DFT results

According to rev-vdW-DF2, Al(hfac)(CH3) adsorbed on Rh(100) (hfac: hexafluoroacetylacetonate) has a net Bader charge on the adsorbate of -0.16 e, a work function change on adsorption (one adsorbate per 1.82 nm²) of 0.03 eV and a highest harmonic wavenumber of the adsorbate of 3082 cm-1.
At the rev-vdW-DF2 level, RuF5 adsorbed on Ru(0001) precovered with 4.9 C2H5 per nm² (1.02 nm² cell) (remark: the layer rearranges into a higher form than its reference, and a lower one may exist; the layer has a lower arrangement that the search missed; the search may have missed a lower arrangement of the layer) shows a net Bader charge on the adsorbate of -1.71 e, a work function change on adsorption of 1.32 eV and a highest harmonic wavenumber of the adsorbate of 557 cm-1.
At the rev-vdW-DF2 level, I on IrSi(011) (b < a < c), Si-terminated and precovered with 19.1 Ir adatoms/nm² (slab area 1.57 × 10⁻¹⁴ cm² per cell) (remark: the surface itself rearranges) shows a net Bader charge on the adsorbate of 0.06 e, a work function change on adsorption of -0.24 eV and a highest harmonic wavenumber of the adsorbate of 113 cm-1.
At the rev-vdW-DF2 level, Cl on Mo3Si(110), Si-terminated and precovered with 8.9 Cl adatoms/nm² (slab area 1.35 × 10⁻¹⁴ cm² per cell) (remark: the layer rearranges into a higher form than its reference, and a lower one may exist) shows a net Bader charge on the adsorbate of -0.48 e, a work function change on adsorption of -0.14 eV and a highest harmonic wavenumber of the adsorbate of 301 cm-1.
According to rev-vdW-DF2, COOH adsorbed on the Ir(211) surface with 1.6 preadsorbed Cp ligands per nm² (slab area 1.82 × 10⁻¹⁴ cm² per cell) has a net Bader charge on the adsorbate of -0.36 e, a work function change on adsorption of 0.10 eV and a highest harmonic wavenumber of the adsorbate of 3539 cm-1.
At the rev-vdW-DF2 level, CH3 adsorbed on silicon-terminated RhSi(011) with the MnP structure (lattice axes b < a < c) and a precoverage of 20.2 Rh per nm² (slab area 1.58 × 10⁻¹⁴ cm² per cell) shows a net Bader charge on the adsorbate of -0.09 e, a work function change on adsorption of -0.12 eV and a highest harmonic wavenumber of the adsorbate of 3029 cm-1.
At the rev-vdW-DF2 level, SiH3SiH2SiH2 adsorbed on Si-terminated PtSi(011) (axes b < a < c) precovered with 5.1 F per nm² (1.58 nm² cell) shows a net Bader charge on the adsorbate of 0.40 e, a work function change on adsorption of -0.26 eV and a highest harmonic wavenumber of the adsorbate of 2178 cm-1.
At the rev-vdW-DF2 level, CH3CHI on Br-precovered Mo(110) (5.3 Br/nm²) (slab area 1.12 × 10⁻¹⁴ cm² per cell) (remark: an adsorbed state may be short-lived) shows a net Bader charge on the adsorbate of 0.03 e, a work function change on adsorption of -0.26 eV and a highest harmonic wavenumber of the adsorbate of 3066 cm-1.
At the rev-vdW-DF2 level, Si2H6 adsorbed on Si-terminated TaSi2(10-12) precovered with 7.9 CH3O per nm² (1.53 nm² cell) (remark: the surface itself rearranges; the layer rearranges into a lower form than its reference; an adsorbed state may be short-lived; it may split as it lands; the layer has a lower arrangement that the search missed; the search may have missed a lower arrangement of the layer; may include a further rebuilding of the surface) shows a net Bader charge on the adsorbate of 0.01 e, a work function change on adsorption of 0.07 eV and a highest harmonic wavenumber of the adsorbate of 2173 cm-1.
According to r²SCAN+rVV10, C2H6 adsorbed on fluorinated anatase TiO2(101), with 5.2 terminal F and 5.2 bridging F per nm² (coverage 0.86 per nm², intact) has a net Bader charge on the adsorbate of 0.02 e and a vacuum level shift on adsorption of -0.06 eV.
According to r²SCAN+rVV10, SiMe4 adsorbed on bare InP(110) (molecular adsorption, coverage 0.68 nm⁻²) has a net Bader charge on the adsorbate of -0.01 e and a vacuum level shift on adsorption of -0.36 eV.
At the r²SCAN+rVV10 level, MgCp2 adsorbed on bare θ-TaN(0001), ending in Ta (molecular adsorption, coverage 1.12 nm⁻²) (remark: partly dissociated, with a bond stretched by over 18%; the surface is metastable, as it has a lower form; at best metastable, as a reacted form is lower in r2SCAN+rVV10) shows a net Bader charge on the adsorbate of -2.22 e and a work function change on adsorption of -2.00 eV.
According to rev-vdW-DF2, adsorbed Co(CO)3(NO) on the silicon-terminated (111) surface of CoSi2 already bearing 5.4 CH3 per square nanometer (slab area 1.12 × 10⁻¹⁴ cm² per cell) (remark: the surface itself rearranges) has a net Bader charge on the adsorbate of -1.90 e, a work function change on adsorption of 0.87 eV and a highest harmonic wavenumber of the adsorbate of 2052 cm-1.
At the rev-vdW-DF2 level, Co(iPr-dad)2 adsorbed on Co/Si-terminated CoSi(100) precovered with 3.8 I per nm² (1.56 nm² cell, iPr-dad: 1,4-diisopropyl-1,4-diazabutadiene) (remark: the search may have missed a lower arrangement of the layer) shows a net Bader charge on the adsorbate of 0.61 e, a work function change on adsorption of -1.33 eV and a highest harmonic wavenumber of the adsorbate of 3101 cm-1.
At the rev-vdW-DF2 level, CH3CH2CH2 on Al/Cu-terminated θ-CuAl2(101) shows a net Bader charge on the adsorbate of -0.67 e, a work function change on adsorption (one adsorbate per 1.41 nm²) of -0.15 eV and a highest harmonic wavenumber of the adsorbate of 3004 cm-1.
According to rev-vdW-DF2, SiH2I2 on NiSi2(111) with Si termination and an Ni precoverage of 15.6 per nm² (slab area 1.15 × 10⁻¹⁴ cm² per cell) (remark: an adsorbed state may be short-lived; it may split as it lands) has a net Bader charge on the adsorbate of -0.08 e, a work function change on adsorption of -0.05 eV and a highest harmonic wavenumber of the adsorbate of 1665 cm-1.